1. FeSi-type RuSi (P213), +3% uniaxial strain along [111], other dimensions held: PET-OMat-S (machine-learned potential) strain energy per atom 12.83 meV/atom, axial stress under uniaxial loading (tensile positive) 9.883 GPa
2. tetragonal Si2CGe (P-4m2), under biaxial strain of -2% in the (001) plane: PBE+D3(BJ) (remark: without LO-TO splitting) ω_max(Γ) 658 1/cm
3. tetragonal K2PdBr4 (P4/mmm): DFT (PBEsol) (remark: doubtful) static dielectric constant 6
4. trigonal Rb4GaVF12 (P-3m1), [0001] axis strained by +3%, remaining dimensions unchanged: DFT (PBE) (remark: doubtful) hole effective mass m_h* harmonically averaged over directions 6.409 m0